First-principles data

According to DFT-PBEsol, Ti6PtZn [Pm-3] (temperature: 300) (remark: without scattering by electrons; metallic, and in good metals electrons carry most of the heat; the lattice part leaves out scattering by electrons, so may be too high) has a lattice thermal conductivity along the most conductive direction at 300 K from the Boltzmann transport equation with PBEsol of 10.70 W m-1 K-1, an average lattice thermal conductivity of the isotopically pure crystal at 300 K (BTE, PBEsol) of 11.39 W m-1 K-1, a κ_lat (a axis, 300 K, PBEsol BTE) of 10.70 W m-1 K-1, a κL along b at 300 K (BTE, PBEsol) of 10.70 W m-1 K-1 and a PBEsol phonon thermal conductivity in the c direction at 300 K from the Boltzmann transport equation of 10.70 W m-1 K-1.